r2SCAN+U gives MgFeTi4O10 (Amm2) a shear modulus of 72 GPa and a Young's modulus of 191 GPa.

DFT-r2SCAN predicts that AgScV2Te4 (Pmna) has a shear modulus of 30 GPa and a Young's modulus of 78 GPa.

DFT-r2SCAN predicts that Nb3Mo4 (R-3m, No. 166) has a shear modulus of 93 GPa and a Young's modulus of 246 GPa.

DFT-r2SCAN gives Hg4Ni4OF13 (F-43m, No. 216) a shear modulus of 32 GPa and a Young's modulus of 87 GPa.